## VPO₅ (C2/m)
PBEsol results
density: 3.249 g/cm³
mean distance to the nearest neighbour: 1.551 Å
lattice constant a: 8.893 Å
lattice constant b: 6.203 Å
lattice constant c: 6.202 Å
β of the conventional cell: 104.7 °

## LiAgCSe₃ (Cc)
revPBE results
electron effective mass: 1.57 m_e

## barium copper chromium fluoride Ba₂CuCrF₈ (Fmmm)
PBE results
volume: 17.4 Å³/atom

## rock-salt LaTe (Fm-3m), +1.5% biaxial strain in the (110) plane
WC results
density of states within about 0.2 eV of the Fermi level: 0.676 states/eV per atom
mean Fermi velocity: 6.698 10⁵ m/s
energy relative to the unstrained cell: 4.525 meV/atom
mean in-plane stress, positive in tension: 1.383 GPa

## NbRu (P4/mmm), at 3 GPa
PET-OMat-S (machine-learned potential) results
lowest optical phonon at the zone centre (negative if imaginary): 150.1 cm⁻¹

## SiC (Cm)
GFN1-xTB (tight binding) results
density of states within about 0.2 eV of the Fermi level: 0.189 states/eV per atom

## aluminum scandium oxide AlSc₃O₆ (R3)
MACE-MPA-0 (machine-learned potential) results
remark: without LO-TO splitting
highest zone-center phonon: 642 cm-1

## potassium cobalt selenide KCo₂Se₂ (I4/mmm), at 1.5 GPa
r2SCAN results
magnetic moment: 0.85 μB/atom

## ordered RuGe₀.₁₂₅Si₀.₈₇₅ (Cm)
LDA results
density of states within about 0.4 eV of the Fermi level: 0.656 states/eV per atom

## TlBiSSe (C2/m)
PBE results
volume: 29.2 Å³/atom

## CuPt-ordered In₀.₅Ga₀.₅Sb
WC results
volume: 32.2 Å³/atom

## intermetallic CoAg (P6₃/mmc), no spin
PBEsol results
remark: doubtful
density of states within about 0.4 eV of the Fermi level: 1.931 states/eV per atom

## ordered Sn₀.₅Si₀.₅ (Pmma)
PBEsol results
density of states within about 0.2 eV of the Fermi level: 0.145 states/eV per atom

## ordered Sn₀.₅Si₁.₅GeC (Pmm2), +3% biaxial strain in the (001) plane
r2SCAN results
longest distance from Ge to its first shell of neighbours: 2.448 Å
strain normal to the (001) plane: -2.309 %

## Ga2Al3BN6 (P3m1)
PBE results
volume: 10.3 Å³/atom

## wurtzite CdSe, +3% uniaxial strain along [0001]
r2SCAN results
remark: without LO-TO splitting
highest zone-center phonon: 177 cm-1